| crystal | space group | case | method | result |
|---|---|---|---|---|
| Co₄PtRh₃ | R3m | - | GGA-PBEsol | E_form 0.1 eV per atom |
| Ga₃PAsSb | P3m1 | - | r²SCAN | a-axis lattice constant 4.070 Å; c 39.93 Å; volumetric mass density 5.066 g/cc; average nearest-neighbor distance 2.440 Å; shortest center-to-vertex distance in the Ga coordination polyhedron 2.351 Å; maximum distance from Ga to its first-shell neighbors 2.651 Å |
| CoPt₇ | Fm3̄m | - | SevenNet-0 (machine-learned potential) | bulk modulus K 236 GPa |
| InScN2 | P3m1 | - | HSE | ΔE relative to the P3̄m1 ordered structure (50% unlike pairs) 2.603 meV/atom |
| Zn2GaMg | Pmma | +2% uniaxial strain along [001], other dimensions held | GGA-PBEsol | calculated E_gap 0.0 eV |
| MnFeSe2 | P-4m2 | - | PBEsol+SOC | density of states N(E) averaged over approximately E_F ± 0.2 eV 0.692 states/eV per atom; largest on-site spin moment 2.023 μ_B; maximum on-site orbital magnetic moment (absolute value) 0.051 μ_B |
| MoWSb3 | Cm | at 1 GPa | GGA-PBEsol | mean atomic volume 21 A^3/atom |
| Y₂Bi₄O₉ | C2/m | - | HSE | calculated E_g (direct) 2.008 eV |